DFT results

Compound & Space group & Case & Functional & Remark & Result \\
\hline
cubic CuTeSe (001) & P2$_1$3, no. 198 & t$_{film}$ = 9.4 Å & optPBE-vdW & - & D(E) averaged from about 0.2 eV below to about 0.2 eV above E$_F$ 0.744 states/eV per atom \\
cubic K$_2$NaIrH$_6$ & Fm$\bar{3}$m, no. 225 & - & r2SCAN & - & cell volume per atom 12.9 Å³/atom \\
monoclinic Bi$_2$Sb$_4$STe$_8$ & Cm, no. 8 & sheet, 1 layer thick & SCAN+rVV10 & - & VBM depth below vacuum 5.14 eV \\
rhombohedral Pt$_2$CuIn$_4$ & R$\bar{3}$m, no. 166 & Ag replacing Pt (Ag$_{Pt}$), substituted fraction x = 1/8 & r2SCAN & - & D(E) averaged from about 0.4 eV below to about 0.4 eV above E$_F$ 0.415 states/eV per atom \\
tetragonal Li$_3$Hg$_2$In$_3$Se$_8$ & P$\bar{4}$, no. 81 & - & PBEsol & - & VRH shear modulus G 13.17 GPa; Young's modulus E in the Hill approximation 35.29 GPa; elastic stiffness constant C$_{11}$ 45.63 GPa; elastic stiffness constant C$_{12}$ 30.46 GPa; elastic stiffness constant C$_{13}$ 32.57 GPa; elastic stiffness constant C$_{33}$ 49.32 GPa \\
β-gallium selenide & - & Ir replacing Ga (Ir$_{Ga}$), substituted fraction x = 1/16 & HSE06+D3(BJ) & doubtful: it includes the strain energy of another functional's geometry & ΔE$_{sub}$ 3.13 eV \\
tetragonal RuPtAl$_2$ & P4/mmm, no. 123 & - & PBEsol & - & D(E) averaged from about 0.4 eV below to about 0.4 eV above E$_F$ 0.195 states/eV per atom \\
tetragonal K$_2$OsO$_2$Cl$_4$ (101) & I4/mmm, no. 139 & t$_{film}$ = 16.3 Å & LDA & - & electron affinity χ 4.49 eV \\
monoclinic CaRhGe$_2$ & C2/m, no. 12 & neutral Ge on the Rh site (Ge$_{Rh}$), 32-atom cell, chemical potentials of the pure elements & WC & doubtful: it includes the strain energy of another functional's geometry & defect formation enthalpy ΔH$_f$ 0.99 eV \\
hexagonal Hf$_6$MnAs$_2$ & P$\bar{6}$2m, no. 189 & - & MS-B86bl & - & theoretical electronic band gap 0.00 eV \\
NbCoSi & P4/nmm & In substituting for Si, 1 in 8 & HSE06 & doubtful: it includes the strain energy of another functional's geometry & ΔE$_{sub}$ 3.60 eV \\
orthorhombic ZrSc$_2$Pt$_3$Zn$_3$ & Amm2, no. 38 & - & PET-OMAD-S (machine-learned potential) & - & VRH shear modulus G 39.90 GPa; Young's modulus E in the Hill approximation 108.7 GPa; highest phonon frequency at q = 0 for the cell used in the calculation 235.7 cm-1; mixing energy relative to ScPtZn and ZrPtZn in the P$\bar{6}$2m structure 2.188 meV atom⁻¹; polycrystalline Poisson's ratio ν (Hill average) 0.362; longitudinal sound velocity v$_l$ (polycrystalline) 4.189 km/s \\